LiHP2O6 (R32)
functional: HSE06@PBE
calculated E_gap: 5.2 eV